Compound; Space group; System; Method; Remark; Surface energy σ [J/m²]
(110)-oriented ordered In0.5Ga0.5As surface; P-42c; -; r2SCAN+rVV10; -; 0.8
(0001)-oriented ScGaTe3 surface; R3m; -; r2SCAN+rVV10; may be polar; 0.2
(01-15)-oriented LaYI2Cl4 surface; R32; -; r2SCAN; -; 0.1
(001)-oriented TaWS surface; P4/nmm; -; vdW-DF3-opt2; -; 0.3
(010)-oriented Li4CuGa2SbS8 surface; Pc; -; r2SCAN+rVV10; -; 0.3
(10-2)-oriented Y4Hf5N10 surface; Cm; -; r2SCAN; -; 1.4
(10-10)-oriented AlSb surface; P63mc; -; r2SCAN; -; 0.7
Zn2PtO4; Cmm2; (310) surface; r2SCAN; may be polar; 1.5